DFT results

initially adsorbate-free Cu(111) slab with H added at an areal density of 18.2 nm⁻², recoil ejection of Cu from the surface, surface-normal outward recoil, E$_r$ = 5.688 eV, Cu with 9 Cu-Cu / 3 Cu-H bonds to the surface, 0.85 Å below the topmost atom, lateral cell 0.66 nm², 0 K, one trajectory
functional: r2SCAN molecular dynamics
kinetic energy of the Cu along the normal (at 126.15 fs): 0.58 eV
kinetic energy of the Cu along the normal (at 167.95 fs): 0.36 eV